[r²SCAN+rVV10] bare W(110), reaction Ta(NMe2)5 → Ta(NMe2)4* + NMe2* (dissociative adsorption), 1.13 nm² cell (remark: other bonds change too): TS bond length of the Ta–N bond that is cleaved = 2.59 Å, lower limit of the transition-state imaginary frequency = 41 cm-1
[r2SCAN meta-GGA] 3C-SiC in F-43m, Br on C's site, charge +1: onsite force constant Φii of the bromine atom along any direction = 13.4 eV/Å²
[rev-vdW-DF2] SiF on Rh(100), slab cell with a surface area of 1.16 nm²: average formation energy per adsorbate at a coverage of 13.8 nm⁻², relative to gas-phase HF, SiH4 and H2 = -3.01 eV
[rev-vdW-DF2] clean Si0.75Ge0.25(001)-(2×1) surface, band of the Si-H stretch of SiH bonded to three Si (one mode per cell) at the reacting site after the step PH3(g) → PH2* + H* (at the two atoms of one dimer (bare Si and bare Si)), 2.4 nm² per periodic cell (remark: not checked against measurements; the product may have lower forms): infrared intensity per cell for polarization perpendicular to the surface = 12 km/mol
[BEEF-vdW on rev-vdW-DF2 geometries] bare Ni(111), ordered monolayer of the sulfonic acid C12H26O3S (R-SO3H → RSO3* + ½ H2, R = dodecyl), 3.21 molecules per nm², 1 per cell (remark: this kind of calculation missed its lab check; such changes were mostly too negative): Φ_coated − Φ_uncoated = 0.23 eV
[HSE06 on r²SCAN geometries] Be-doped AlAs (F-43m, 6.25% of Al sites substituted, 1.4×10²¹ cm⁻³), neutral dopants in a periodic supercell, undoped r2SCAN lattice parameters, without SOC (remark: this method missed its lab check): calculated shift in bandgap energy from the undoped to the doped crystal (host-like band edges) = -0.046 eV
[r²SCAN on HSE06 geometries] c-silicon, selenium–nitrogen complex (Se(Si)–N(Si)), charge 0, spin 1/2, about C3v symmetry, nucleus: N with 3 Si at 1.83 Å, part of the defect, 4.56 Å from the atom with the most spin (remark: the cell is far too small for this state; sensitive to the k-mesh; in a test radical the isotropic part was over 25% off the all-electron value): ¹⁴N Fermi contact hyperfine constant = 23.5 MHz, ¹⁴N dipolar HFCC A_dip (A∥ = A_iso + 2A_dip) = 0.50 MHz
[GGA-PBEsol] Sn at the Σ11 (113) symmetric tilt grain boundary about [1-10] in bcc Mo, 1 solute atom per 0.99 nm² (remark: the same calculation in r2SCAN missed its lab check): segregation energy at the preferred site with respect to the substitutional position in bulk Mo (negative = exothermic) = -1.27 eV
[ωB97M-V/C-PCM//B3LYP-D4] aqueous cleavage of the Ga-O bond of [Ga(OH)3-OSi(OH)3]⁻ (a cluster model of a silicate of Ga) by F⁻, 3 extra explicit H2O, [etchant] = 1 M, incoming ligand coordinates to the metal first (remark: this method missed its lab check; continuum solvation is poor at so high a charge; includes the metal's uptake of water; the metal may hold too few waters; forms with a further bridge, which can be much lower, were left out): free energy of the product complex with respect to the isolated reactants at 25 °C = 29.3 kJ mol⁻¹
[r²SCAN+rVV10//rev-vdW-DF2] reaction Ru(acac)3(g) + 45/16 Al(CH3)3(g) → Ru(s) + 45/16 Al(acac)(CH3)2(g) + 3/8 CHCCHCO(g) + 9/4 CH4(g), acac: acetylacetonate (remark: this method missed its lab check, putting depositions too far uphill): ΔE_elec of reaction = -6.38 eV, reaction free energy at 200 °C with each gas at 1 bar = -7.16 eV, reaction free energy at 300 °C with each gas at 1 bar = -7.31 eV, reaction free energy at 400 °C with each gas at 1 bar = -7.47 eV
[harmonic transition-state theory on r²SCAN+rVV10//rev-vdW-DF2] reaction CoCp(CO)2* → Co(CO)2* + (Cp)* on Si-terminated CoSi2(111) precovered with 2.0 (Cp) per nm², slab cell with a surface area of 1.49 nm² (remark: the same calculation in rev-vdW-DF2 missed its lab check on clean surfaces' barriers; the layer rearranges into a higher form than its reference, and a lower one may exist; the search may have missed a lower arrangement of the layer; DFT didn't follow the whole path; may be too fast, as any rise to the separated fragments isn't counted): log10 of the forward rate constant in s⁻¹ at 200 °C = -3.7, log10 of the forward rate constant in s⁻¹ at 300 °C = -0.6, log10 of the forward rate constant in s⁻¹ at 400 °C = 1.6
[r²SCAN ΔSCF] amorphous ternary oxide containing indium and zinc in a mole ratio of 5 to 1, In atom (neighbours O at 2.07, 2.11, 2.12, 2.12 and 2.17 Å; nearest metal In at 3.17 Å; 1.98 Å from the defect) at an O vacancy (charge +2; the missing O was bonded to 4 In; nearest metals In at 2.0 Å, In at 2.5 Å, In at 2.9 Å, In at 3.0 Å and Zn at 3.2 Å) (remark: not checked against measurements; a learned potential made the glass; includes a lasting rearrangement of the glass; without the cell's charged background, about 0.2 eV higher per unit of positive charge): EB(In 3d) − ⟨EB(In 3d, defect-free film)⟩ = 0.06 eV
[HSE06-D3(BJ)//r²SCAN+rVV10 with a CCSD(T) cluster correction] α-quartz SiO2 (10-10) slab, vicinal silanol coverage 7.6 nm⁻², etch step (*O)3SiF + HF(g) + HF(g) → (*O)2SiF2 + *OH + HF(g) (HF breaking the Si-O back bond, with a second HF as the proton's relay), A_cell = 1.31 nm² (remark: not checked against measurements; the reference surface relaxed to a lower form): energy change on co-adsorbing the two unreacted molecules (negative means bound) = -1.20 eV, reaction energy ΔEr (free reactants → free products) = 0.21 eV, ΔE_rxn from isolated reactants to adsorbed products (before desorption) = -0.01 eV
[DD-PBE0 on HSE06 geometries] HfSiO4 in I41/amd, Ge on Hf's site, charge +1, spin 1/2, about C1 symmetry, nucleus: O with 1 Si at 1.68 Å, 1 Ge at 1.93 Å and 1 Hf at 2.37 Å, 2.62 Å from the atom with the most spin (remark: the sign means little, as η is near 1): ¹⁷O NQCC = -6.26 MHz
[GGA-PBEsol] isolated Ru_ad on Pt(111) with a 1/4 ML Cl adlayer (remark: the same calculation in r2SCAN+rVV10 missed its lab check on metal adatoms; a lower site may have been missed; functionals disagree on its spin; the clean slab's structure differs between functionals; the added element's arrangement is assumed; one such structure, met by chance): adsorption energy vs. the gas-phase atom in the incorporated or restructured geometry = -6.997 eV
[G0W0@ωB97X-D3(BJ)//ωB97X-D3(BJ)] gaseous VCl3(NiPr2), name: trichloro(diisopropylamido)vanadium (remark: not checked against measurements): ionization energy of occupied level 7, counted from the highest, degenerate levels grouped = 11.8 eV, ionization energy of occupied level 8, counted from the highest, degenerate levels grouped = 12.1 eV, ionization energy of occupied level 9, counted from the highest, degenerate levels grouped = 12.2 eV, ionization energy of occupied level 10, counted from the highest, degenerate levels grouped = 12.4 eV, ionization energy of occupied level 11, counted from the highest, degenerate levels grouped = 12.7 eV, ionization energy of occupied level 12, counted from the highest, degenerate levels grouped = 12.7 eV
[r2SCAN meta-GGA] monoclinic ZrO2 in P21/c, Ga on Zr's site next to Ga on Zr's site, charge -2, atom: O with 1 Ga at 1.96 Å and 2 Zr at 2.14 to 2.17 Å, 2.0 Å from the defect: ground-state partial charge on oxygen from Bader analysis = -1.30 e, shift in the QTAIM atomic charge of O from its value in the defect-free crystal = 0.06 e
[r²SCAN on r²SCAN+rVV10 geometries] bare, unpassivated (10-10) GaN, F atom (in C5HF6O2; bonded to C, and to Ga of the surface) of reacted hexafluoroacetylacetone (enol) (split into C5HF6O2 (on Ga and N) and H (on N)), surface coverage 1.01 nm⁻² (remark: other products may be lower): initial-state Bader charge of F (no core hole) = -0.65 e, net Bader charge of the core-ionized fluorine atom, core-hole charge included = 0.02 e, Bader electrons gained by the adsorbate upon core-hole creation (overestimates the charge transfer) = 0.16
[DD-PBE0 on HSE06 geometries] ferroelectric orthorhombic hafnium dioxide, hydrogen–tantalum complex (H(i)–Ta(Hf)), charge -3, spin 1/2, about C1 symmetry, nucleus: Hf with 7 O at 2.04 to 2.27 Å, 3.47 Å from the atom with the most spin (remark: hardly checked against measurements for such a metal; the electron may be partly the host's own; the isotropic part lacks core polarization): ¹⁷⁷Hf Fermi contact hyperfine interaction = 16.1 MHz, ¹⁷⁷Hf dipolar HFC A_dip (A∥ = A_iso + 2A_dip) = 0.25 MHz
[DD-PBE0 on HSE06 geometries] B1 magnesia, titanium substituting for magnesium, charge +1, spin 1/2, about D4h symmetry: summed spin population Σρ(Mg) = 0.01 electrons, summed spin population Σρ(O) = 0.10 electrons, summed spin population Σρ(Ti) = 0.90 electrons
[HSE06 hybrid DFT] a-InGaZnO (In:Ga:Zn = 2:3:1) with one O atom replaced by Cl, first coordination shell of the O site before defect formation: Ga 1.86 Å, Zn 2.05 Å, In 2.10 Å, In 2.30 Å (remark: a learned potential made the glass; not checked against measurements; one site in one model): Fermi level, counted upwards from the conduction band minimum, at which the ion takes two electrons and parts into a neutral O vacancy and a distant ion (charge +1) = 0.17 eV
[harmonic transition-state theory on RPBE//rev-vdW-DF2] SiH3CH3(ads) → CH3(ads) + SiH3(ads) on Si-terminated MoSi2(112) (tetragonal phase) precovered with 19.4×10¹⁴ Mo atoms/cm², slab cell with a surface area of 1.24 nm² (remark: an adsorbed state may be short-lived; it may split as it lands): log10 of the forward rate constant in s⁻¹ at 200 °C = 5.7, log10 of the forward rate constant in s⁻¹ at 300 °C = 6.8, log10 of the forward rate constant in s⁻¹ at 400 °C = 7.7
[r2SCAN meta-GGA] atom of tungsten in place of silicon at the coincidence boundary between Si-terminated (111) CoSi2 and N-terminated (0001) TaN of the WC structure type, 1 solute per 0.86 nm², 7:12 surface unit cell match, twist angle 10.9°, TaN strain -2.2% and -2.2% (remark: this method missed its lab check; an idealized interface, with no sites tried inside the TaN; a lower structure may exist; the clean interface may be only metastable; the conductor would break within itself first; the fracture surfaces are metastable): Rice-Wang change in work of separation per solute atom, solute on the CoSi2 fracture surface (negative if embrittling) = 0.51 eV, segregation-induced change in W_sep per unit area (solute staying on the CoSi2 fracture surface) = 0.10 J m⁻²
[HSE06 ΔSCF] La-doped HfO2/SiO2 bilayer on the Si(001) substrate, added P atom (bonded to 1 O at 1.65 Å and 2 Si at 2.33 Å; 0.3 Å into the Si from the Si/SiO2 interface at the channel's lower face) at a Si dangling bond (backed by two Si and one O) with P in place of the Si (charge 0; 0.3 Å into the Si from the Si/SiO2 interface at the channel's lower face) in a stack (remark: atoms' shifts narrowly missed their lab check; one small model of the interface): P 2p3/2 BE (vs. Si VBM, calibrated to one measured peak) = 129.63 eV
[GGA-PBEsol] interfacial diffusion of Ti along the N-terminated Cu(111)–TiN(111) coincidence boundary, 4:3 lattice match, 30° rotation, strains of -2.4% and -2.4% in TiN (remark: the same calculation in r2SCAN missed its lab check; an idealized interface): total activation energy for diffusion along [-101] = 2.03 eV, total activation energy for diffusion along [1-21] = 2.03 eV, activation energy in the easiest direction minus the bulk value = 0.05 eV, activation energy in the easiest direction minus the bulk value, plus the segregation energy = -2.70 eV
[r2SCAN meta-GGA] amorphous ternary oxide containing indium and gallium in a mole ratio of 3 to 1, Ga atom (bonded to 4 O; 2.95 Å from the defect) at an O vacancy with one H 2.6 Å away (charge -1; as H on metal; the missing O was bonded to 3 In; the metals nearest to the vacant site are In at 1.6 Å, In at 2.2 Å, In at 2.5 Å, In at 2.8 Å and Ga at 3.0 Å) (remark: such values missed their lab check; a learned potential made the glass; it may ionize in a larger cell; metals trap two of the electrons, and in HSE06 such forms are almost never as stable as charge +1; the sign means little, as η is near 1): ⁷¹Ga quadrupole coupling constant (C_Q) = 9.0 MHz, quadrupole asymmetry parameter η = 0.90
[r²SCAN + T-matrix and Boltzmann transport] β-silicon nitride, arsenic substituting for nitrogen, 6h N site, -2 charge state, off-site relaxed As, carrier–phonon scattering neglected, defect density 1×10²⁰ /cm³, isotropic average (remark: this method missed its lab check on dopants that give free carriers; the defect's scattering is probably a little low; may not be converged in the phonon mesh; this method makes the pure crystal's conductivity far too high): κL at 200 K = 87.8 W m⁻¹ K⁻¹, κL at 400 K = 50.7 W m⁻¹ K⁻¹, κL at 600 K = 38.3 W m⁻¹ K⁻¹
[GGA-PBEsol] single gold adatom at a close-packed step of Ta(110): dNN(Ta) at the step foot = 2.63 Å, q_Bader at the step foot = -0.90 e, size of the Hirshfeld local spin moment at the step foot = 0.00 μB
[r2SCAN meta-GGA] cubic cadmium telluride, vacancy–bromine complex (V(Cd)–Br(Te)), charge -1, atom: Te with 3 Cd at 2.77 to 2.79 Å, 2.5 Å from the defect: ground-state partial charge on tellurium from Bader analysis = -0.52 e, shift in the QTAIM atomic charge of Te from its value in the defect-free crystal = 0.08 e
[rev-vdW-DF2] one zinc atom incorporated substitutionally on the silicon sublattice of TiSi2 (C54 phase) 4.6 Å below the Si/Ti-terminated (131) surface, shortest axis a, longest axis c (remark: this method missed its lab check on pure metals): ΔE_sub (Zn from Zn(s), Si to Si(s)) = 1.07 eV
[rev-vdW-DF2] substitutional As on the Se site in freestanding 1T-HfSe2 monolayer (remark: such values missed their lab check): transition level ε(-1/+1) measured from the VBM = -0.15 eV, transition level ε(-1/+1) measured down from the CBM = 0.72 eV, (+1/-1) transition level referenced to vacuum = -5.85 eV
[HSE06 hybrid DFT] In3AlAs4 in P-43m, Ca on Al's site, an ordered alloy, with the pure elements as reservoirs (remark: not checked against measurements): formation energy ΔEf with the Fermi level at the center of the bandgap = 0.39 eV, equilibrium charge state for a mid-gap Fermi level = -1 e, formation energy at the VBM for charge state -1 = 0.91 eV